TASK predicts that L12 Pt3Mn has an electronic DOS in a window of about ±0.4 eV centered on the Fermi energy of 0.643 states/eV per atom, a DOS spin polarization near E_F of 10.64 % and a largest on-site spin moment of 4.209 Bohr magnetons. When it is measured, the ordered moment is 3.72 μB (for Mn, Mn site, incompletely ordered alloy, polarized neutron diffraction).

DFT-PBEsol predicts that a neutral Se monovacancy (VSe) in ZnHgSe2 [P-4m2, no. 115] (32-atom cell, from the pure elements) has a ΔE_f of 1.8 eV.

DFT-r2SCAN gives Nb replacing W (Nb_W) (next to 6 V and 2 W) in W5V3 [Im-3m, no. 229] (1 in 20) a lattice parameter a of 6.200 Å, an average distance from the dopant site to its 8 nearest neighbors of 2.705 Å and an atomic volume change ΔΩ/Ω_0 of 0.420 %.

DFT-PBEsol gives MnReTa2 [Pmma, no. 51] a heat of formation of -0.3 eV/atom.

DFT-HSE06 predicts that Ti2V2O7 [C2/m, no. 12] has a total magnetic moment per atom of 0.4 μB/atom.

PET-OMAD-S (machine-learned potential) predicts that the (001) facet of monoclinic trinickel tetraselenide (5.3 Å film) has a specific surface energy of 0.8 J m⁻².

DFT-PBEsol gives a neutral Nb interstitial (Nb_i) in NbBiBa2O6 [R3, no. 146] (30-atom cell) a maximum host-atom displacement Δr_max of 1.186 Å.

DFT-PBEsol gives CdK3H5 [I4/mcm, no. 140] a calculated band gap E_g of 3.3 eV.

DFT-r2SCAN predicts that neutral antisite Pt on the Rh sublattice (PtRh) in Ga4PtRh [P4/mmm, no. 123] (48-atom cell) (remark: doubtful) has an electronic DOS in a window of about ±0.4 eV centered on the Fermi energy of 0.424 states/eV per atom.

mBEEF predicts that Al3Zn4AuLa2 [P-4m2, no. 115] has an electronic DOS in a window of about ±0.4 eV centered on the Fermi energy of 0.474 states/eV per atom.

HSE03 predicts that Zn substituting for In (site 1 of 6) in In6N3PAs2 [P3m1] (1 in 18) has an electronic DOS in a window of about ±0.4 eV centered on the Fermi energy of 0.124 states/eV per atom.

DFT-PBEsol predicts that the (001) surface of PdTeI [P42/mmc] (5.6 Å film) has a calculated band gap E_g of 0.0 eV.